First-principles data

At the rVV10+U level, ordered Zn0.5Hg0.5Se0.5S0.25Te0.25 [Pm] shows a mixing energy relative to Hg4Se2STe and Zn4Se2STe in the Pm structure of 8.042 meV per atom.
According to PBEsol, ZrRuNiZn [F-43m] (remark: without LO-TO splitting) has a maximum zone-center phonon frequency (no LO-TO splitting) of 212 1/cm.
According to HSE12, TiP-type ZrAs [P63/mmc] (+1.8% shear deformation between [11-20] and [0001]) has a density of states N(E) averaged over approximately EF ± 0.2 eV of 0.231 states/eV per atom.
According to r2SCAN+SOC, MgPtCu2 [P4/mmm] has a calculated electronic band gap of 0.00 eV.
According to PBEsol, LuScSi2O7 [C2] has a formation energy of -3.26 eV atom⁻¹.
At the PET-OMat-S (machine-learned potential) level, GeS2 [I-42d] ((001) plane strained biaxially by +3%) shows a min. optical phonon freq. at Γ (imag. as negative) of 94.44 1/cm.
According to WC, DyCu4In [F-43m] (remark: doubtful: differences from other cells or methods may come from unequal k-meshes, smearings or other settings) has a density of states N(E) averaged over approximately EF ± 0.2 eV of 2.978 states/eV per atom and a degree of spin polarisation around EF of -96.24 %.
According to HSE06, Nb2Si [P63/mmc] (using the Hf2Si cell parameters) has a calculated electronic band gap of 0.00 eV.
At the PBEsol level, ordered Cs0.75Rb1.25Se [Pm] (using the Cs3Rb5Te4 cell parameters) shows a min. optical phonon freq. at Γ (imag. as negative) of 18.66 1/cm.
At the PET-OMAD-S (machine-learned potential) level, half-Heusler TiIrSb shows a K0 of 178 GPa.
At the r2SCAN+SOC level, cubic perovskite MgTlF3 (at a pressure of 2 GPa) shows a cell volume per atom of 13.3 A^3/atom.
At the r2SCAN level, Zn7S6Se [R3m] shows a mass density of 4.323 g/cm^3, a mean nearest-neighbour distance of 2.339 Å, a cell length a of 3.838 Å, a cell parameter along the c axis of 65.84 Å and a mean Zn-site bond distance (CN = 4) of 2.351 Å.
At the r2SCAN0 level, SrThI6 [R-3] shows a cell volume per atom of 47.3 A^3/atom.
At the r2SCAN+D3(BJ) level, Al2SiO5 [Cmcm] shows a mean high-frequency relative permittivity of 2.942 and a n_avg (long-wavelength limit, mean over directions) of 1.715. Experimentally, Al2SiO5 (sillimanite, Pnma) has a refractive index of 1.66 (at 589 nm, average over directions).
At the optB86b-vdW level, W2PtNi [Pmm2] shows a cell volume per atom of 14.3 A^3/atom.
According to PBEsol, Cs2Ba2BiSb [P-4m2] has an electron band mass of 0.22 mₑ.